GGA-PBEsol run on AgLiNi₄Zr₄ (space group P4/mbm) finished: density of states within about 0.4 eV of the Fermi level = 0.808 states/eV per atom, energy relative to the P4/m order = 3.488 meV/atom
GGA-PBEsol run on Cu₃K₂P₂Rb (space group R3̄m) (remark: doubtful) finished: static dielectric constant = 11.8
HSE run on ZrTiNi2Si2 (space group R3m), on the lattice of ZrTiPt2Si2 finished: elastic constant C33 = 162.3 GPa, elastic constant C44 = 59.06 GPa, Poisson's ratio (Hill average) = 0.172, longitudinal speed of sound in a polycrystal = 5.715 km/s, transverse speed of sound in a polycrystal = 3.598 km/s, elastic Debye temperature = 452.2 K
DD-RSH-CAM run on thiourea (CH₄N₂S) (space group Pnma), at 4.5 GPa finished: calculated smallest direct gap = 5.569 eV
PBEsol0 run on Na₂S₂SnTe (space group Imm2) finished: calculated band gap = 3.05 eV
GFN1-xTB (tight binding) run on Mo₃NbSSe₇ (space group P3m1), +0.8% biaxial strain in the (0001) plane finished: density of states within about 0.4 eV of the Fermi level = 0.297 states/eV per atom
GAM run on Ag₃CdIn₄La₄Mg₄ (space group P4̄3m) finished: volume = 26.5 Å³ per atom
HSE run on C₅Ca₄FeNi₂ (space group C2/m), -1.5% biaxial strain in the (001) plane (remark: not the ground state; doubtful: the run may have ended in a false, metastable or unconverged electronic or spin state) finished: volume = 16.0 Å³ per atom